First-principles data

[PBE+D3(BJ)] 6R-lead(II) iodide, free-standing 2D crystal, number of layers: 1: hole mass (harmonic mean over directions) = 1.139 m_e
[PBE+D3(BJ)] AlGaCl6 (C2): hole mass (harmonic mean over directions) = 1.714 m_e, shear modulus (Hill average) = 11.21 GPa, Young's modulus (Hill average) = 28.45 GPa, highest zone-centre vibration of the computed cell = 389.3 cm⁻¹, energy of mixing from AlCl3 and GaCl3 in the C2/m structure = 1.099 meV/atom, Poisson's ratio (Hill average) = 0.269
[GGA-PBEsol] MgSiAsP (I2_12_12_1): hole mass (harmonic mean over directions) = 0.278 m_e, shear modulus (Hill average) = 29.33 GPa, Young's modulus (Hill average) = 76.97 GPa, highest zone-centre vibration of the computed cell = 464.3 cm⁻¹, energy of mixing from MgSiP2 and MgSiAs2 in the I-42d structure = 4.478 meV/atom, Poisson's ratio (Hill average) = 0.312
[vdW-DF-cx] GeBiSbTe4 (R3m) (remark: doubtful: the gap is so narrow that the bands may be inverted): hole mass (harmonic mean over directions) = 0.199 m_e
[DFT-LDA] Al2PAs (R3m): hole mass (harmonic mean over directions) = 0.291 m_e
[GGA-PBEsol] K3NaTeSeO8 (P3m1) (remark: doubtful): hole mass (harmonic mean over directions) = 3.573 m_e
[PBEsol+D3(BJ)] AlIn3Ga2As6 (P1) (remark: doubtful: the gap is so narrow that the bands may be inverted): hole mass (harmonic mean over directions) = 0.058 m_e
[GGA-PBEsol] Cs3P2Cl9 (P-3m1): hole mass (harmonic mean over directions) = 0.919 m_e
[GGA-PBEsol] In2AlGaO6 (R3) (remark: doubtful): hole mass (harmonic mean over directions) = 2.748 m_e
[DFT-LDA] ScBi2AlO6 (R3) (remark: doubtful): hole mass (harmonic mean over directions) = 1.656 m_e
[optB88-vdW] Sn4Hf3GeN8 (Pm): hole mass (harmonic mean over directions) = 0.749 m_e, energy of mixing from SnGeN2 and SnHfN2 in the Ima2 structure = 0.795 meV/atom
[RPBE] CsRbH2 (R-3m) (remark: doubtful): hole mass (harmonic mean over directions) = 0.789 m_e
[GGA-PBE] Pb3Sn3S3TeSe2 (Cm) (remark: doubtful): hole mass (harmonic mean over directions) = 0.216 m_e
[WC] Cu3AgO2 (R-3m): hole mass (harmonic mean over directions) = 0.563 m_e
[DFT-LDA] SnPS3 (R-3), free-standing 2D crystal, 2-layer-thick film: hole mass (harmonic mean over directions) = 0.486 m_e
[WC] SnGeSi2O8 (Pm): hole mass (harmonic mean over directions) = 1.390 m_e
[PBE+D3(BJ)] GaAl4As5 (R3m): hole mass (harmonic mean over directions) = 0.186 m_e
[GGA-PBE] Al5P3As2 (Imm2): hole mass (harmonic mean over directions) = 0.307 m_e
[GGA-PBE] CdInAlO4 (R3m): hole mass (harmonic mean over directions) = 2.786 m_e, shear modulus (Hill average) = 39.13 GPa, Young's modulus (Hill average) = 108.0 GPa, elastic constant C11 = 203.9 GPa, elastic constant C12 = 109.6 GPa
[GLLB-SC] Ga4TeSe3 (Cm): hole mass (harmonic mean over directions) = 0.314 m_e
[PBE+D3(BJ)] Hf2Sn2S3Se5 (Cm): hole mass (harmonic mean over directions) = 0.447 m_e
[rev-vdW-DF2] Lu4ScGaAl2O12 (R3): hole mass (harmonic mean over directions) = 1.775 m_e
[r2SCAN meta-GGA] HfZrO4 (HZO) (P2_1) (remark: doubtful): hole mass (harmonic mean over directions) = 2.401 m_e
[GGA-PBE] Zn2HfSnO6 (Cm) (remark: doubtful): hole mass (harmonic mean over directions) = 2.829 m_e
[GGA-PBEsol] Ti2SnSiO8 (I-4m2): hole mass (harmonic mean over directions) = 1.389 m_e, highest zone-centre vibration of the computed cell = 928.6 cm⁻¹
[vdW-DF2] beta-gallium(II) sulfide: hole mass (harmonic mean over directions) = 0.300 m_e
[GGA-PBEsol] SnSi4GeN8 (Pm): hole mass (harmonic mean over directions) = 1.197 m_e, energy of mixing from SnGe5N8 and SnSi5N8 in the Pm structure = -14.31 meV/atom
[PBE+D3(BJ)] Rb2SeBr3Cl3 (R-3m) (remark: doubtful): hole mass (harmonic mean over directions) = 1.371 m_e
[DFT-LDA] Mg2SnSiN4 (Pc) (remark: doubtful): hole mass (harmonic mean over directions) = 1.115 m_e
[GGA-PBE] Al5PAs3Sb (R3m): hole mass (harmonic mean over directions) = 0.274 m_e, shear modulus (Hill average) = 38.06 GPa, Young's modulus (Hill average) = 95.51 GPa, elastic constant C11 = 121.7 GPa, elastic constant C12 = 38.96 GPa
[GGA-PBE] Sr2Al3InS8 (Pm) (remark: doubtful): hole mass (harmonic mean over directions) = 0.959 m_e
[DFT-LDA] K2NaSb (P6_3mc): hole mass (harmonic mean over directions) = 0.941 m_e